Computed values

ZnHfO3 (R-3c, rhombohedral) / HSE06+BSE / refractive index at 589 nm with excitons: 2.105
BiNi2F9 (P321, trigonal) / hybrid DFT (HSE06) / largest spin moment on one atom: 1.233 μB
Cs2SrSnGeS4 (Cm) / AM05 / mean electron effective mass: 0.46 m_e
CsPbH (P21/m) / DFT-PBEsol / elastic Debye temperature: 99.36 K
In3NP2 (P3m1, trigonal) / optB88-vdW (remark: doubtful: it includes the strain energy of another functional's geometry) / formation energy: -0.05 eV/atom
Mg2GeS4 (Fd-3m, cubic) / SevenNet-0 (machine-learned potential) / lowest optical phonon at the zone centre (negative if imaginary): 101.5 cm⁻¹
V7Ru (I4/mmm, tetragonal), under uniaxial strain of -4.5% in the [001] direction, other dimensions fixed / DFT (r2SCAN) / density of states within about 0.2 eV of the Fermi level: 0.936 states/eV per atom / energy relative to the unstrained cell: 29.38 meV/atom / uniaxial stress, positive in tension: -17.04 GPa
TiPdNi4 (F-43m, cubic) / PET-OMat-S (machine-learned potential) / longitudinal speed of sound in a polycrystal: 5.949 km/s / transverse speed of sound in a polycrystal: 3.229 km/s / elastic Debye temperature: 464.8 K
MgHfTiO5 (Cmc2_1, orthorhombic) / MACE-MPA-0 (machine-learned potential) / volume: 12.6 Å³/atom
Rh3Ni3Ru2Al8 (P4/mmm, tetragonal), ordered, space group P4/mmm, 83% unlike pairs / DFT-PBEsol / volume: 12.7 Å³/atom
HfPd6Sn (P4/mmm), on the lattice of HfRh6Sn / DFT-PBEsol / mean distance to the nearest neighbour: 2.745 Å / mean distance from the Pd site to its 12 nearest neighbours: 2.759 Å
Y4CoCuPd (P2/m, monoclinic) / DFT-PBEsol / density of states within about 0.4 eV of the Fermi level: 0.805 states/eV per atom / shear modulus (Hill average): 26.93 GPa / Young's modulus (Hill average): 71.85 GPa / Poisson's ratio (Hill average): 0.334 / longitudinal speed of sound in a polycrystal: 4.127 km/s / transverse speed of sound in a polycrystal: 2.060 km/s
Ti6Nb3FeCo2 (Cmmm) / DFT (r2SCAN) (remark: doubtful: it includes the strain energy of another functional's geometry) / formation energy: -0.13 eV/atom
K2HfRuO6 (Fm-3m) / MS2 / density of states within about 0.2 eV of the Fermi level: 0.376 states/eV per atom / spin polarisation near the Fermi level: 72.06 % / largest spin moment on one atom: 1.193 μB
Fe3Mn2Pt4Ni3 (P2/m, monoclinic) / DFT-PBEsol (remark: not the ground state) / density: 13.49 g/cm³ / mean distance to the nearest neighbour: 2.563 Å / lattice constant a: 5.211 Å / lattice constant b: 3.712 Å / lattice constant c: 8.233 Å / β of the conventional cell: 107.5 °
Sr2IrInO6 (C2/m, monoclinic), under biaxial strain of +1.5% in the (001) plane, other dimensions fixed / MACE-MPA-0 (machine-learned potential) / energy relative to the unstrained cell: 5.303 meV/atom / mean in-plane stress, positive in tension: 4.031 GPa
SrZn2O3 (Immm, orthorhombic) / DFT (r2SCAN) / volume: 12.4 Å³/atom
Cr3Si-type triniobium aluminide, under an applied pressure of 1.5 GPa / DFT (r2SCAN) / volume: 17.3 Å³/atom
Mn2SeTe (P3m1) / DFT (LDA) (remark: not the ground state) / elastic constant C12: 38.69 GPa / elastic constant C13: 37.46 GPa / elastic constant C33: 72.12 GPa / elastic constant C44: 11.01 GPa / largest spin moment on one atom: 4.775 μB / Poisson's ratio (Hill average): 0.381
Cd5HgS3Te3 (Cm, monoclinic), -1.6% (001) biaxial strain / DFT (r2SCAN) / hole mass (harmonic mean over directions): 0.237 m_e / energy relative to the unstrained cell: 3.329 meV/atom / mean in-plane stress, positive in tension: -1.024 GPa
RuNiPtIn (F-43m, cubic) / optB88-vdW+SOC / density of states within about 0.2 eV of the Fermi level: 1.370 states/eV per atom / largest spin moment on one atom: 0.725 μB / largest orbital moment on one atom, in size: 0.090 μB
Hg5SnSe4Te2 (Pmm2, orthorhombic) / DFT-PBEsol / density of states within about 0.4 eV of the Fermi level: 0.489 states/eV per atom
hexagonal lanthana, +1.2% shear deformation between [0001] and [1-100] / hybrid DFT (HSE06) / calculated smallest direct gap: 5.434 eV / energy relative to the unstrained cell: 0.492 meV/atom / shear stress: 0.769 GPa; vs measured: La2O3 (C-form, Ia-3): optical gap = 5.6 eV (film, onset of strong absorption, UV absorption edge)
Sr3Ca3HfO8 (C2/m), +1% uniaxial strain along [001] / hybrid DFT (HSE06) / calculated band gap: 5.43 eV
In5N2P2Sb (R3m), at 2 GPa / DFT-PBEsol / calculated band gap: 0.00 eV
IrCo2NiGa4 (R-3m, rhombohedral) / MACE-MPA-0 (machine-learned potential) / volume: 12.8 Å³/atom
TiFe3Al2 (P4/mmm, tetragonal), -3.6% (001) biaxial strain / DFT-PBEsol / density of states within about 0.2 eV of the Fermi level: 0.937 states/eV per atom / spin polarisation near the Fermi level: -50.50 % / largest spin moment on one atom: 0.926 μB / magnetocrystalline anisotropy (positive for an easy axis): -0.001 meV/atom / magnetocrystalline anisotropy per volume (positive for an easy axis): -0.008 MJ/m³ / orbital moment of the most magnetic element: 0.024 μB
Pb2GeI6 (R-3m, rhombohedral) / r2SCAN+rVV10 / volume: 39.9 Å³/atom
Mg2LaTaO6 (C2/m, monoclinic) / MACE-MPA-0 (machine-learned potential) / bulk modulus: 126 GPa
L12 yttrium trialuminide / DFT-PBEsol / volume: 18.8 Å³/atom
γ-cesium lead triiodide, under biaxial strain of +1.5% in the (001) plane, other dimensions fixed / hybrid DFT (HSE06) / mean distance to the nearest neighbour: 3.357 Å / shortest distance from Cs to its first shell of neighbours: 4.012 Å / longest distance from Cs to its first shell of neighbours: 4.657 Å
Ba2GaSb2 (Cmc2_1, orthorhombic) / DFT-PBEsol / formation energy: -0.78 eV/atom